Calculated properties

tetragonal Bi2P2Pd7Sn in I4/mmm by r²SCAN => computed band-gap energy 0.0 eV